Compound  Space group  Method  Hole effective mass m_h* harmonically averaged over directions [m_0]  Arithmetic mean of the Voigt and Reuss shear moduli [GPa]  Modulus of elasticity (Hill average) [GPa]  Elastic tensor component C11 [GPa]  Elastic tensor component C12 [GPa]
GaAl4P2As3  I-4m2  DFT-PBEsol  0.249  42.86  108.5  143.0  31.07
Zn4Se3Te  R3m  DFT (LDA)  0.216  29.66  77.41  112.5  45.67